Simulation summary

Task: estimate the HSE06 result for a neutral Si vacancy defect in cubic CaSiF6 (calcium fluosilicate) (Fm-3m) (32 atoms/cell).
Answer: net spin moment of the cell 4 μB and largest spin moment on one atom 0.602 μB

Task: estimate the HISS result for a Na dopant on a Ca site in orthorhombic Ca2SiS4 (calcium thiosilicate) (Fddd) (1 of 8 replaced) (remark: doubtful).
Answer: net spin moment of the cell 1 μB

Task: estimate the PBEsol result for a Pb dopant on a Bi site in a sheet of Bi2Sb2S3Te3 (1 of 4 replaced) (remark: doubtful).
Answer: net spin moment of the cell 0.257 μB and largest spin moment on one atom 0.031 μB

Task: estimate the PBEsol+U result for a Cr dopant on a Si site in magnesium metasilicate post-perovskite (Cmcm) (dopant: Cr, 8.33%).
Answer: net spin moment of the cell 2 μB and largest spin moment on one atom 2.146 μB

Q: What does PBEsol give for a neutral O vacancy defect (site 4 of 4) in triclinic Rb4CuSi2O7 (P-1) (28 atoms/cell) (remark: doubtful: the moment doesn't fit the electron count, so bands are partly filled on this k-mesh)?
A: The net spin moment of the cell is 1.34 μB and the largest spin moment on one atom is 0.408 μB.

Q: What does r²SCAN give for N substituting for S in Rb2TaSCl5 (I4mm) (1 in 4)?
A: The net spin moment of the cell is 1 μB and the largest spin moment on one atom is 0.649 μB.

Task: estimate the r²SCAN result for a neutral Br interstitial in CsYCdBr6 (P312) (27-atom cell).
Answer: net spin moment of the cell 1 μB and largest spin moment on one atom 0.430 μB

Task: estimate the r2SCAN+rVV10 result for Cr substituting for Ge in CuInGeO4 (Cc) (1 in 4).
Answer: net spin moment of the cell 2 μB

Task: estimate the PBEsol result for an In dopant on a Ta site in β-TaNO (P21/c) (1 of 8 replaced) (remark: doubtful: the moment doesn't fit the electron count, so bands are partly filled on this k-mesh).
Answer: net spin moment of the cell 1.767 μB and largest spin moment on one atom 0.293 μB

Task: estimate the PBEsol result for a neutral O vacancy defect in cubic Ba2OsInO6 (Fm-3m) (40 atoms/cell) (remark: not the ground state).
Answer: net spin moment of the cell 12 μB and largest spin moment on one atom 1.453 μB

Q: What does PBEsol give for a neutral native Tl interstitial in cubic Fr2ScTlBr6 (Fm-3m) (30 atoms/cell)?
A: The net spin moment of the cell is 1 μB and the largest spin moment on one atom is 0.201 μB.

Q: What does PBEsol give for As substituting for S (site 1 of 3) in Ag2CdSiS4 (Pmn21) (1 in 16) (remark: doubtful: the moment doesn't fit the electron count, so bands are partly filled on this k-mesh)?
A: The net spin moment of the cell is 0.864 μB and the largest spin moment on one atom is 0.202 μB.